DFT results

[HSE06 ΔSCF on r2SCAN+rVV10 geometries] fluorinated monoclinic HfO2(-111), with 18.3 F per nm², surface Hf atom (bonded to 4 O and 4 F; 2.7 Å below the adsorbate-free surface's top heavy atom; one of 3 alike) beside intact adsorbed aniline, coverage 0.76 per nm² (remark: its lab check passed, but had no case like this; the surface is metastable, as it has a lower form; a bond of the surface opens; less sure for a transition metal in a compound): ΔEB(Hf 4f7/2) relative to the substrate line = 0.90 eV